{"compound": "CuGe4Se3Te2", "space_group": "#107", "method": "r²SCAN", "density of states within about 0.2 eV of the Fermi level [states/eV per atom]": 0.386}
{"compound": "NbMoB2", "space_group": "Amm2", "method": "vdW-DF-cx", "density of states within about 0.2 eV of the Fermi level [states/eV per atom]": 0.392, "mean Fermi velocity [10⁵ m/s]": 5.489}